Simulation summary

## NbSe2 in P63/mmc
DFT (r2SCAN) results
electronic DOS in a window of about ±0.4 eV centered on the Fermi energy: 0.603 states/eV per atom

## delta′-NbN in P6₃/mmc, hexagonal, titanium atom occupying a niobium lattice site (TiNb), 1 in 18
r²SCAN+rVV10 results
electronic DOS in a window of about ±0.4 eV centered on the Fermi energy: 0.231 states/eV per atom

## intermetallic ZrIr₂ in I4₁/amd, tetragonal
DFT (r2SCAN) results
electronic DOS in a window of about ±0.4 eV centered on the Fermi energy: 0.571 states/eV per atom

## barium niobium oxide BaNb₇O₉ in P4/mmm, tetragonal, selenium atom occupying an oxygen lattice site (SeO) (site 1 of 4), 1 in 18
r²SCAN+rVV10 results
electronic DOS in a window of about ±0.4 eV centered on the Fermi energy: 0.230 states/eV per atom

## CaYNi4Si4 in Cmmm, Au substituting for Ni, 1 in 12
r²SCAN+rVV10 results
electronic DOS in a window of about ±0.4 eV centered on the Fermi energy: 0.584 states/eV per atom

## B2 VRu, manganese atom occupying a vanadium lattice site (Mn(V)), 25% Mn
optB86b-vdW results
electronic DOS in a window of about ±0.4 eV centered on the Fermi energy: 1.236 states/eV per atom
spin polarization near the Fermi level: 0.21 %
total magnetization of the cell: 3.612 μB
maximum spin magnetic moment on a single atom: 3.069 μB

## Sc₈SiAs₃Te₄ in R3̄m, rhombohedral
HSEsol results
electronic DOS in a window of about ±0.4 eV centered on the Fermi energy: 0.327 states/eV per atom

## cadmium arsenide CdAs₄ in P2₁/c, monoclinic, lead atom occupying an arsenic lattice site (PbAs) (4-fold site), 1 in 24
rMS-RPBEl results
electronic DOS in a window of about ±0.4 eV centered on the Fermi energy: 0.130 states/eV per atom

## manganese carbide Mn₂₃C₆ in Fm3̄m, cubic, boron atom occupying a carbon lattice site (BC), 1 in 6
DFT (r2SCAN) results
remark: doubtful
electronic DOS in a window of about ±0.4 eV centered on the Fermi energy: 0.691 states/eV per atom
spin polarization near the Fermi level: 4.79 %
total magnetization of the cell: 32.08 μB
maximum spin magnetic moment on a single atom: 3.663 μB

## La₃Te₂S in P3̄m1, trigonal, neutral lanthanum self-interstitial (Laᵢ), 24-atom cell
r²SCAN+SOC results
electronic DOS in a window of about ±0.4 eV centered on the Fermi energy: 0.566 states/eV per atom

## cesium platinum oxide Cs₃PtO₄ in I4/mmm, tetragonal, nitrogen atom occupying an oxygen lattice site (NO), 1 in 16
BEEF-vdW results
electronic DOS in a window of about ±0.4 eV centered on the Fermi energy: 0.905 states/eV per atom

## vanadium tungsten molybdenum silicide V₂WMoSi₈ in P2/m, monoclinic, niobium atom occupying a vanadium lattice site (Nb(V)) (site 2 of 2), 1 in 4
DFT (r2SCAN) results
electronic DOS in a window of about ±0.4 eV centered on the Fermi energy: 0.296 states/eV per atom

## TiPt₄S₃Se₇ in P3m1, trigonal
DFT (r2SCAN) results
remark: doubtful: the average over energy may be far from the value at the Fermi level itself, and can even change the other way
electronic DOS in a window of about ±0.4 eV centered on the Fermi energy: 0.195 states/eV per atom

## cubic TiAl₃, hafnium atom occupying a titanium lattice site (HfTi), 1 in 8
AM05 results
electronic DOS in a window of about ±0.4 eV centered on the Fermi energy: 0.547 states/eV per atom

## FeB-type TiSi, magnesium atom occupying a silicon lattice site (MgSi), 25% Mg
DFT-PBEsol results
electronic DOS in a window of about ±0.4 eV centered on the Fermi energy: 0.682 states/eV per atom

## titanium rhodium nickel antimonide Ti₂RhNiSb₂ in R3m, rhombohedral, neutral vacancy on the nickel sublattice (VNi), 24-atom cell
HSE03 results
electronic DOS in a window of about ±0.4 eV centered on the Fermi energy: 0.267 states/eV per atom

## intermetallic FePt₁₂In₃ in P4/mmm, tetragonal, neutral vacancy on the platinum sublattice (VPt) (site 1 of 5), 32-atom cell
r²SCAN+rVV10 results
electronic DOS in a window of about ±0.4 eV centered on the Fermi energy: 0.628 states/eV per atom
spin polarization near the Fermi level: 6.05 %
total magnetization of the cell: 8.755 μB
maximum spin magnetic moment on a single atom: 3.569 μB

## intermetallic Ca₃Ag₂Zn in P4/mmm, tetragonal, zirconium atom occupying a calcium lattice site (ZrCa) (next to 4 Ag and 4 Zn), 1 in 12
N12 results
electronic DOS in a window of about ±0.4 eV centered on the Fermi energy: 0.664 states/eV per atom

## HfPt2Si2 in I4/mmm
AM05 results
electronic DOS in a window of about ±0.4 eV centered on the Fermi energy: 0.516 states/eV per atom

## intermetallic Co₃Cu₂Al₈ in Cmmm, orthorhombic, iridium atom occupying a cobalt lattice site (IrCo) (8-fold site), 1 in 6
r²SCAN-L results
electronic DOS in a window of about ±0.4 eV centered on the Fermi energy: 0.363 states/eV per atom

## tantalum molybdenum nitride TaMoN in P4/nmm, tetragonal
hybrid DFT (HSE06) results
electronic DOS in a window of about ±0.4 eV centered on the Fermi energy: 0.223 states/eV per atom

## V2Au in Fmmm
hybrid DFT (HSE06) results
electronic DOS in a window of about ±0.4 eV centered on the Fermi energy: 0.507 states/eV per atom
G_Hill: 64.21 GPa
Young's modulus (Voigt–Reuss–Hill average): 174.4 GPa
Hill-averaged Poisson ratio: 0.358
longitudinal acoustic velocity (polycrystalline average): 5.031 km s⁻¹
transverse acoustic velocity vT in polycrystalline form: 2.367 km s⁻¹

## niobium telluride Nb₃Te in Pm3̄n, cubic
M06-SX results
electronic DOS in a window of about ±0.4 eV centered on the Fermi energy: 0.377 states/eV per atom

## MnCo7 in Fm-3m, neutral He interstitial, 32-atom cell
DFT (r2SCAN) results
electronic DOS in a window of about ±0.4 eV centered on the Fermi energy: 0.706 states/eV per atom
spin polarization near the Fermi level: -59.62 %
total magnetization of the cell: 63.57 μB
maximum spin magnetic moment on a single atom: 3.397 μB